Simulation summary

As3GeMg2PSn [P1, #1] | hybrid DFT (HSE06) (remark: doubtful: it includes the strain energy of another functional's geometry) | energy of mixing from Mg2SnGeP4 and Mg2SnGeAs4 in the I-4 structure 2.100 meV/atom